r2SCAN+rVV10 gives Ti2O3(TeO3) [#4] a calculated energy band gap of 2.64 eV.
hybrid DFT (HSE06) predicts that KSr3AlTiRu2O12 [#227] has a calculated energy band gap of 1.59 eV.
hybrid DFT (HSE06) predicts that Th2TiWN6 [#225] has a calculated energy band gap of 0.46 eV.
DD-r2SCANH with spin-orbit coupling predicts that LiBa2TcO6 [#225] has a calculated energy band gap of 2.86 eV.
hybrid DFT (HSE06) gives TlPb2O2I [#11] a calculated energy band gap of 2.87 eV.
hybrid DFT (HSE06) predicts that AgHg6InSi4O4F24 [#1] has a calculated energy band gap of 1.73 eV.
DFT (r2SCAN) gives AuAlWO6 [#11] (spin polarisation off) a calculated energy band gap of 1.88 eV.
DFT (r2SCAN) predicts that CuSc3O6 [#13] has a calculated energy band gap of 0.99 eV.
DFT (PBEsol) gives BaY3InSi2 [#26] a calculated energy band gap of 0.00 eV.
DFT (r2SCAN) gives Tl2RaGeTe4 [#121] a calculated energy band gap of 0.65 eV.
DFT (r2SCAN) predicts that PdSc2O4 [#13] has a calculated energy band gap of 1.29 eV.
hybrid DFT (HSE06) predicts that ScAlO3 [#63] has a calculated energy band gap of 4.46 eV.
hybrid DFT (HSE06) gives 2H-Ge0.5Si0.5 a calculated energy band gap of 0.96 eV. In experiments on Ge0.5Si0.5 (alloy, amorphous), the optical gap is 1.45 eV (film, hydrogenated a-Si,Ge:H, about 50 at.% Ge, glow discharge, Tauc plot).
hybrid DFT (HSE06) predicts that NiVO2 [#166] has a calculated energy band gap of 2.02 eV.
r2SCAN+U gives ZnNiFe4O8 [#216] a calculated energy band gap of 1.39 eV. In experiments on Ni0.5Zn0.5Fe2O4 (alloy, Fd-3m), the optical gap is 2.02 eV (ceramic, direct, sintered at 700 C).
hybrid DFT (HSE06) predicts that BaAu2GeS4 [#50] has a calculated energy band gap of 2.48 eV.
DFT (r2SCAN) gives ordered Sn0.25Si0.75 [#5] a calculated energy band gap of 0.00 eV.
r2SCAN+rVV10 predicts that Ag2Mg2O3 [#141] has a calculated energy band gap of 1.94 eV.
DFT (r2SCAN) gives MgScNH2 [#156] a calculated energy band gap of 0.34 eV.
hybrid DFT (HSE06) gives RbRuO2 [Cmcm] a calculated energy band gap of 2.90 eV.
r2SCAN+rVV10 gives BeAlAsTe [#31] a calculated energy band gap of 1.90 eV.
hybrid DFT (HSE06) gives As2TeS2 [Cm] a calculated energy band gap of 0.92 eV.
hybrid DFT (HSE06) gives Cs7KTl4Mn4Br8Cl16 [#5] a calculated energy band gap of 0.80 eV.
r2SCAN+rVV10 gives YCoGaTe5 [P1] a calculated energy band gap of 0.00 eV.